transition-state theory on ωB97M-V//r²SCAN+rVV10 predicts that the reaction C2F3O2* + H2O → CF3COOH + OH* at a full inhibitor layer of CF3COOH (bound by CF3COOH + OH* → C2O2F3* + H2O; 3.4 per nm²) on amorphous SiO2 with 4.1 OH per nm² (1.45 nm² cell, gas at 10 Pa) (remark: r2SCAN+rVV10 missed its lab check on layers' densities and losses; an unconfirmed saddle; one patch of a glass that a learned potential made; the slab has a lower form; with estimated vibrations) has an Arrhenius activation energy referenced to the adsorbed state at 250 °C of 0.87 eV, a log k (base 10, k in s⁻¹) for the surface reaction from the adsorbed state at 250 °C of 6.3, a base-10 logarithm of the reverse rate coefficient in s⁻¹ at 250 °C of 7.8 and a log10 of the reactive uptake coefficient at 250 °C of -5.5.
transition-state theory on optB88-vdW//r²SCAN+rVV10 predicts that the reaction Ru(EtCp)2 → C14H17Ru* + H* (by C-H scission; Ru(EtCp)2 = bis(ethylcyclopentadienyl)ruthenium) at a full inhibitor layer of 1,3-diisopropylimidazol-2-ylidene (bound by IiPr → IiPr*; 1.3 per nm²) on bare Cu(111) slab (1.48 nm² periodic slab, gas held at 10 Pa) (remark: not checked against measurements; with estimated vibrations) has an Arrhenius activation energy referenced to the adsorbed state at 250 °C of 2.18 eV, a log k (base 10, k in s⁻¹) for the surface reaction from the adsorbed state at 250 °C of -7.2, a base-10 logarithm of the reverse rate coefficient in s⁻¹ at 250 °C of 7.2 and a log10 of the reactive uptake coefficient at 250 °C of -17.0.